When the gas-phase dissociation SnH2Et → SnH2 + C2H5 is calculated with ωB97M-V//ωB97X-D3(BJ) (remark: not checked against measurements), the BDE at 0 K is 1.54 eV.